First-principles data

## the reaction CH2C(O)CHC(CH2)O* → CH2C(O)CHC(CH)O* + H* on Ir(100)
harmonic transition-state theory on RPBE//rev-vdW-DF2 results
log10 of the forward rate constant in s⁻¹ (200 °C): 8.0
log10 of the forward rate constant in s⁻¹ (300 °C): 8.9
log10 of the forward rate constant in s⁻¹ (400 °C): 9.5
log10 of the backward rate constant in s⁻¹ (300 °C, per site at unit coverages): 6.9